Simulation summary

the Co5Ni(10-10) surface (P-62m) (14.8 Å film) was studied in DFT-HSE06 (remark: doubtful: the run may have ended in a false, metastable or unconverged electronic or spin state), where its density of states within about 0.2 eV of the Fermi level equals 0.222 states/eV per atom, its spin polarisation near the Fermi level equals -7.68 % and its largest spin moment on one atom equals 2.202 μB. Within DFT (LDA), TaNb6C2N5 (P-6m2) is found to have a density of states within about 0.4 eV of the Fermi level of 0.383 states/eV per atom. Within DFT-r2SCAN, Pt3TiNi2Al9 (R3) is found to have a density of 7.006 g/cm³, a mean distance to the nearest neighbour of 2.487 Å, a lattice constant a of 7.315 Å, a lattice constant c of 15.24 Å, a mean distance from Ni to its 11 nearest neighbours of 2.648 Å and a mean distance from Ti to its 11 nearest neighbours of 2.697 Å. Within DFT-PBEsol, an In-for-Zn substitution (site 1 of 3) in La2Au3Zn4Ga (P-4m2) (1 in 16) is found to have a density of states within about 0.4 eV of the Fermi level of 0.611 states/eV per atom. A neutral vacant Pt site in CoPtNiSi6 (P3m1) (36-atom cell) was studied in DFT-r2SCAN, where its density of states within about 0.4 eV of the Fermi level equals 0.219 states/eV per atom. Within N12, a sheet of WMo4S4Se6 (Cm) (1 layer) (remark: doubtful) is found to have an ionization potential of 5.42 eV. A Pb-for-Ga substitution (next to 3 N) in Ga3Al3N2P4 (Pm) (1 in 6) was studied in revTPSS (remark: doubtful: it includes the strain energy of another functional's geometry), where its substitution energy equals 1.96 eV. The (001) surface of CaCuO2 (Cmcm) (5.7 Å film) was studied in PET-MAD-S 1.6 (machine-learned potential), where its surface energy equals 1.21 J/m2. Within DFT-r2SCAN, a Ni-for-Au substitution (next to 10 Ag and 2 Au) in Au3Ag7 (P-1) (1 in 9) is found to have a substitution energy of 1.04 eV. A sheet of Sn3TeSe8 (R-3m) (1 layer) was studied in rVV10, where its theoretical band gap equals 0.37 eV. the FeSb2(010) surface (Pnnm) (12.9 Å film) was studied in PET-OMat-S (machine-learned potential), where its surface energy equals 0.88 J/m2. A Pt-for-Pd substitution (next to 12 Pd) in FePd7 (Fmmm) (1 in 28) was studied in r2SCAN+rVV10, where its density of states within about 0.4 eV of the Fermi level equals 0.881 states/eV per atom, its spin polarisation near the Fermi level equals -31.67 %, its net spin moment of the cell equals 23.4 μB and its largest spin moment on one atom equals 3.606 μB. Within DFT-PBEsol, a neutral Sb antisite on the Mn site (next to 2 Mn, 3 Sb and 3 Sn) in Mn4SnSb3 (P-6m2) (32-atom cell) is found to have a density of states within about 0.4 eV of the Fermi level of 0.823 states/eV per atom, a spin polarisation near the Fermi level of -37.11 %, a net spin moment of the cell of 40.71 μB and a largest spin moment on one atom of 3.104 μB. Within DFT-PBEsol, tetragonal WO3 (P4/nmm) (remark: doubtful) is found to have an electron effective mass of 0.24 m_e. Experimentally, WO3 (P21/c) has an electron mass of 0.9 m_e (298 K, approximate value). Within DFT-r2SCAN, an As-for-Ge substitution (next to 3 Ge, 5 Mo and 2 Si) in Mo3Ge4Si2 (C2/m) (1 in 12) is found to have a substitution energy of 0.25 eV. Within r2SCAN+rVV10, a neutral vacant In site (site 1 of 2) in NaIn2BiI6 (R3) (30-atom cell, from the pure elements) (remark: doubtful: it includes the strain energy of another functional's geometry) is found to have a formation energy of 1.22 eV. CsLaTe2 (P63/mmc) was studied in DFT-HSE06, where its theoretical widest gap near the Fermi level equals 2.320 eV and its theoretical gap between filled and empty levels equals 2.320 eV. Within PET-OMat-S (machine-learned potential), SnGe2SeTe2 (Cm) (remark: without LO-TO splitting) is found to have a highest zone-center phonon of 160 cm-1. A sheet of NaSnBr3 (Cmc2_1) (1 layer) was studied in HISS, where its ionization potential equals 7.06 eV. Within r2SCAN+rVV10, a Nb-for-Ta substitution in TaMnPt2 (P4/mmm) (1 in 8) is found to have a net spin moment of the cell of 15.78 μB and a largest spin moment on one atom of 3.139 μB. Within optB86b-vdW, ScCu2AlGa2 (Cccm) is found to have a density of states within about 0.4 eV of the Fermi level of 0.310 states/eV per atom. A Cu-for-Ni substitution (site 1 of 3) in Cr3Ni5 (Cmmm) (1 in 20) was studied in DFT-PBEsol (remark: doubtful), where its substitution energy equals 0.35 eV. PtSnWS6 (C2) was studied in r2SCAN+rVV10, where its volume equals 21.3 Å³/atom. Within optPBE-vdW, the InGa2As2Sb(010) surface (Cm) (10.5 Å film) is found to have an electron affinity of 4.22 eV.